DFT results

Calculations on cubic ZnRhRuNb (F-43m, No. 216) with r²SCAN yield an interband contribution to ε2 at 3 eV of 43 and an interband contribution to ε2 at 5 eV of 11. Calculations on monoclinic AuSc (P21/m, No. 11) with r²SCAN yield an interband contribution to ε2 at 0.5 eV of 49, an interband contribution to ε2 at 0.75 eV of 50, an interband contribution to ε2 at 1 eV of 43, an interband contribution to ε2 at 1.25 eV of 32, an interband contribution to ε2 at 1.5 eV of 24 and an interband contribution to ε2 at 2 eV of 13. Calculations on monoclinic Al2CuY2 (C2/m, No. 12) with r²SCAN yield an interband contribution to ε2 at 3 eV of 8.5 and an interband contribution to ε2 at 5 eV of 9.0. Calculations on hexagonal VTiCAs (P-6m2, No. 187) with r²SCAN yield an interband contribution to ε2 at 3 eV of 13 and an interband contribution to ε2 at 5 eV of 12. With r²SCAN, we obtain for tetragonal Sn2GaGe (I-42d, No. 122) an interband contribution to ε2 at 3 eV of 13 and an interband contribution to ε2 at 5 eV of 8.8. With r²SCAN, we obtain for trigonal Zn6Cu2Ir (P-3m1, No. 164) an interband contribution to ε2 at 3 eV of 11 and an interband contribution to ε2 at 5 eV of 7.8. Calculations on orthorhombic Pd2ScSi (Cmcm, No. 63) with r²SCAN yield an interband contribution to ε2 at 3 eV of 13 and an interband contribution to ε2 at 5 eV of 7.2. Calculations on Tb2Mo3Si4 (P21/c) with r²SCAN yield an interband contribution to ε2 at 0.5 eV of 70, an interband contribution to ε2 at 0.75 eV of 35, an interband contribution to ε2 at 1 eV of 31, an interband contribution to ε2 at 1.25 eV of 28, an interband contribution to ε2 at 1.5 eV of 22 and an interband contribution to ε2 at 2 eV of 19. Calculations on orthorhombic Ga4Ni5Ca2 (Fmmm, No. 69) with r²SCAN yield an interband contribution to ε2 at 3 eV of 9.4 and an interband contribution to ε2 at 5 eV of 5.9. With r²SCAN, we obtain for trigonal AuPd2Se3 (P-3m1, No. 164) an interband contribution to ε2 at 3 eV of 11 and an interband contribution to ε2 at 5 eV of 4.5. Calculations on NiPtP (P21/m) with r²SCAN yield an interband contribution to ε2 at 0.5 eV of 57, an interband contribution to ε2 at 0.75 eV of 50, an interband contribution to ε2 at 1 eV of 30, an interband contribution to ε2 at 1.25 eV of 25, an interband contribution to ε2 at 1.5 eV of 20 and an interband contribution to ε2 at 2 eV of 15. Calculations on tetragonal InLa2CaO (P4/mmm, No. 123) with r2SCAN+rVV10 yield an interband contribution to ε2 at 0.5 eV of 4.7, an interband contribution to ε2 at 0.75 eV of 23, an interband contribution to ε2 at 1 eV of 35, an interband contribution to ε2 at 1.25 eV of 30, an interband contribution to ε2 at 1.5 eV of 20 and an interband contribution to ε2 at 2 eV of 17.